Computed values

When the zirconium silicate model compound SiF<sub>3</sub>-OZr(OH)<sub>3</sub> undergoing Si–O cleavage by HF<sub>2</sub>⁻ in aqueous medium (3 further explicit waters, etchant at 1 mol/L, associative path) is calculated with ωB97M-V/SMD//B3LYP-D4 (remark: this method missed its lab check; includes the metal's uptake of water; the metal may hold too few waters; forms with a further bridge, which can be much lower, were left out), the Gibbs free energy change for forming the third intermediate (adduct) from the isolated reactants at 25 °C is -91.7 kJ/mol, the ΔG(isolated reactants → Si–O cleavage TS4) at 25 °C is -36.0 kJ/mol and the G(product complex) − G(separated reactants) at 25 °C is -47.4 kJ/mol.